Calculated properties

Calculations on a chromium dopant on a manganese site in tetragonal MnN (sublattice concentration 1/16) with HSE06 hybrid DFT yield a density of states within about 0.4 eV of the Fermi level of 0.192 states/eV per atom, a spin polarisation near the Fermi level of 7.66 %, a net spin moment of the cell of 0.992 μB and a largest spin moment on one atom of 3.866 μB.

With r²SCAN+D4, we obtain for the neutral silver vacancy (6-fold site) in Ca₆Ag₁₆N [Im3̄m, #229] (46-atom host supercell) a density of states within about 0.4 eV of the Fermi level of 0.356 states/eV per atom.